Simulation summary

When Y3O4F (R-3m) is calculated with r²SCAN, the volume is 13 Å³/atom.
When Al2PdRu (Pmma, #51) is calculated with r²SCAN, the net moment is 0.0 μB/atom.
When Zn3Ba4Si20 (Pm-3n, #223) is calculated with r²SCAN, the bulk modulus is 77 GPa.
When Sr3NTe (Cmcm, #63) is calculated with r²SCAN, the volume is 31 Å³/atom.
We ran r²SCAN on the (0001) face of Pb3Ca2Sr3 (P6_3/mcm, #193) and found that its surface energy is 0.5 J/m2.
When NiP4 (P2_1/c, #14) is calculated with r²SCAN, the volume is 15 Å³/atom.
When Nb30CsC15O6 (P-31m, #162) is calculated with r²SCAN, the net moment is 0.0 μB/atom.
When In6Mg6Li6Te17Se (P1, #1) is calculated with derived from HSE06, and from the study of doping limits (r²SCAN, against HSE06's band edges), the span between the two doping limits is 0.51 eV.
When LiAc3GeTe3 (I4132) is calculated with r²SCAN+rVV10, the volume is 35 Å³/atom.
When chalcopyrite CaGeN2 is calculated with r²SCAN, the density is 4.45 g/cm³, the energy above competing phases is 7 meV/atom and the cohesive energy is 4.68 eV/atom.
We ran r²SCAN on the (001) surface of ScTiNiSi2 (Pmmn) (no spin) and found that its work function is 2.6 eV.
We ran r²SCAN on Sc4GeTe3 (Cmmm, #65) and found that its shear modulus is 43 GPa and its Young's modulus is 106 GPa.